First-principles data

Q: What does DFT-r2SCAN give for Sr₂AgSi₃ (space group Fmmm, No. 69) (remark: metallic, and in good metals electrons carry most of the heat)?
A: The B/G is 1.32, the longitudinal sound velocity vL is 5.43 km s⁻¹, the speed of sound (transverse waves) is 3.34 km s⁻¹, the average acoustic velocity is 3.68 km s⁻¹, the θD is 381 K and the amorphous limit of the lattice thermal conductivity is 0.81 W/(m K).

Task: estimate the r2SCAN+rVV10 result for CsKCd₂Sb₂ (space group P3̄m1, No. 164).
Answer: B/G 1.47, longitudinal sound velocity vL 3.13 km s⁻¹, speed of sound (transverse waves) 1.87 km s⁻¹, average acoustic velocity 2.07 km s⁻¹, θD 186 K and amorphous limit of the lattice thermal conductivity 0.35 W/(m K)

Task: estimate the DFT-r2SCAN result for TaPd₅Ag₂ (space group I4/mmm, No. 139) (remark: metallic, and in good metals electrons carry most of the heat).
Answer: B/G 2.79, longitudinal sound velocity vL 4.46 km s⁻¹, speed of sound (transverse waves) 2.19 km s⁻¹, average acoustic velocity 2.46 km s⁻¹, θD 293 K and amorphous limit of the lattice thermal conductivity 0.79 W/(m K)

Q: What does DFT-r2SCAN give for Cu₂WO₄ (space group P1̄, No. 2)?
A: The B/G is 2.41, the longitudinal sound velocity vL is 3.64 km s⁻¹, the speed of sound (transverse waves) is 1.88 km s⁻¹, the average acoustic velocity is 2.10 km s⁻¹, the θD is 270 K and the amorphous limit of the lattice thermal conductivity is 0.76 W/(m K).

Task: estimate the DFT-r2SCAN result for CuAu-ordered In₀.₅Ga₀.₅P (space group P4̄m2, No. 115).
Answer: B/G 1.76, longitudinal sound velocity vL 5.49 km s⁻¹, speed of sound (transverse waves) 3.12 km s⁻¹, average acoustic velocity 3.47 km s⁻¹, θD 364 K and amorphous limit of the lattice thermal conductivity 0.81 W/(m K)

Q: What does DFT-r2SCAN give for Nb₃MnRu₄ (space group Pmmm, No. 47) (remark: metallic, and in good metals electrons carry most of the heat)?
A: The B/G is 2.63, the longitudinal sound velocity vL is 5.92 km s⁻¹, the speed of sound (transverse waves) is 2.97 km s⁻¹, the average acoustic velocity is 3.34 km s⁻¹, the θD is 400 K and the amorphous limit of the lattice thermal conductivity is 1.1 W/(m K).

Q: What does DFT-r2SCAN give for Sc₅In (space group Cmmm, No. 65) (remark: metallic, and in good metals electrons carry most of the heat)?
A: The B/G is 1.55, the longitudinal sound velocity vL is 5.41 km s⁻¹, the speed of sound (transverse waves) is 3.19 km s⁻¹, the average acoustic velocity is 3.53 km s⁻¹, the θD is 365 K and the amorphous limit of the lattice thermal conductivity is 0.79 W/(m K).

Q: What does DFT-r2SCAN give for Y2Zn7Ga (space group P-4m2) (remark: metallic, and in good metals electrons carry most of the heat)?
A: The B/G is 2.14, the longitudinal sound velocity vL is 4.61 km s⁻¹, the speed of sound (transverse waves) is 2.47 km s⁻¹, the average acoustic velocity is 2.76 km s⁻¹, the θD is 315 K and the amorphous limit of the lattice thermal conductivity is 0.78 W/(m K).

Task: estimate the DFT-r2SCAN result for Sr₂Au₄Zn₃Al (space group P4̄m2, No. 115) (remark: metallic, and in good metals electrons carry most of the heat).
Answer: B/G 4.27, longitudinal sound velocity vL 3.29 km s⁻¹, speed of sound (transverse waves) 1.39 km s⁻¹, average acoustic velocity 1.57 km s⁻¹, θD 169 K and amorphous limit of the lattice thermal conductivity 0.44 W/(m K)

Q: What does DFT-r2SCAN give for VMnRuSi (space group F4̄3m, No. 216)?
A: The B/G is 1.94, the longitudinal sound velocity vL is 7.59 km s⁻¹, the speed of sound (transverse waves) is 4.20 km s⁻¹, the average acoustic velocity is 4.67 km s⁻¹, the θD is 609 K and the amorphous limit of the lattice thermal conductivity is 1.7 W/(m K).

Q: What does r2SCAN+U give for NiCo(TeO₃)₂ (space group C2, No. 5)?
A: The B/G is 2.12, the longitudinal sound velocity vL is 3.81 km s⁻¹, the speed of sound (transverse waves) is 2.05 km s⁻¹, the average acoustic velocity is 2.29 km s⁻¹, the θD is 281 K and the amorphous limit of the lattice thermal conductivity is 0.75 W/(m K).

Task: estimate the r2SCAN+rVV10 result for Ba₂Ag₂SbP (space group P6̄m2, No. 187).
Answer: B/G 1.63, longitudinal sound velocity vL 3.86 km s⁻¹, speed of sound (transverse waves) 2.24 km s⁻¹, average acoustic velocity 2.49 km s⁻¹, θD 243 K and amorphous limit of the lattice thermal conductivity 0.50 W/(m K)

Q: What does DFT-r2SCAN give for RhPtBi₂ (space group P3̄m1, No. 164) (remark: metallic, and in good metals electrons carry most of the heat)?
A: The B/G is 3.25, the longitudinal sound velocity vL is 3.54 km s⁻¹, the speed of sound (transverse waves) is 1.66 km s⁻¹, the average acoustic velocity is 1.86 km s⁻¹, the θD is 198 K and the amorphous limit of the lattice thermal conductivity is 0.49 W/(m K).

Q: What does DFT-r2SCAN give for Sc₂Ni₂Ga (space group Immm, No. 71) (remark: metallic, and in good metals electrons carry most of the heat)?
A: The B/G is 2.79, the longitudinal sound velocity vL is 5.51 km s⁻¹, the speed of sound (transverse waves) is 2.72 km s⁻¹, the average acoustic velocity is 3.05 km s⁻¹, the θD is 362 K and the amorphous limit of the lattice thermal conductivity is 0.97 W/(m K).

Task: estimate the r2SCAN+rVV10 result for AgInGeTe₄ (space group I4̄, No. 82).
Answer: B/G 1.92, longitudinal sound velocity vL 3.05 km s⁻¹, speed of sound (transverse waves) 1.69 km s⁻¹, average acoustic velocity 1.88 km s⁻¹, θD 176 K and amorphous limit of the lattice thermal conductivity 0.35 W/(m K)

Task: estimate the DFT-r2SCAN result for La3Ag2Al9 (space group Immm) (remark: metallic, and in good metals electrons carry most of the heat).
Answer: B/G 1.60, longitudinal sound velocity vL 5.34 km s⁻¹, speed of sound (transverse waves) 3.12 km s⁻¹, average acoustic velocity 3.46 km s⁻¹, θD 373 K and amorphous limit of the lattice thermal conductivity 0.84 W/(m K)